Simulation summary

[r2SCAN+rVV10] V7Se12 (space group C2/m, no. 12): elastic stiffness constant C44 = 16.5 GPa, elastic stiffness constant C55 = 14.0 GPa, elastic stiffness constant C66 = 49.9 GPa, elastic stiffness constant C15 = 1.1 GPa, elastic stiffness constant C25 = -0.8 GPa, elastic stiffness constant C35 = 0.2 GPa
[r²SCAN] Rh2CuSb (space group I4/mmm, no. 139): reflectance at 450 nm = 45 %, reflectance at 550 nm = 52 %, reflectance at 633 nm = 54 %, reflectance at 650 nm = 54 %
[r²SCAN] La5MgIn6 (space group Immm): Vzz at the Mg nucleus = 0.51 ×10²¹ V/m², quadrupole asymmetry parameter for magnesium = 0.34, absolute value of the nuclear quadrupole coupling constant of magnesium = 2.47 MHz, highest ν_NQR(Mg) = 0.725 MHz
[r2SCAN + SOC] Ca4Cu3Zn2P5 (space group P63/mmc): spin-orbit-induced spin splitting in the valence band = 0.00 meV, coefficient α of the SOC-induced valence-band spin splitting = 0.00 eV Å, magnitude of the conduction-band spin splitting = 0.00 meV, SOC-induced spin-splitting parameter α (conduction band) = 0.00 eV Å